{"compound": "a-SiO2 with OH coverage of 4.1 nm⁻²", "system": "Nb atom (in F3Nb; bonded to 3 F, and to 3 O of the surface) of the adsorbed product of the step O-H* + O-NbF4* → (O)2NbF3* + HF (earlier: NbF5 monomer binds at O-H and loses F as HF), adsorbate coverage of 0.69 per nm²", "method": "HSE06 ΔSCF on r²SCAN+rVV10 geometries", "remark": "not checked against measurements; one small patch, and a learned potential made the glass; the surface is metastable, as it has a lower form; the product may have lower forms; less sure, as electrons probably drifted into a level that the hole pulls down; less sure for a transition metal in a compound", "Nb 3d5/2 CLS relative to Nb coordinated to 5 F in an isolated NbF5 molecule [eV]": -2.31}